- Sn3S4Se2, sheet: DFT (r2SCAN) IP 6.52 eV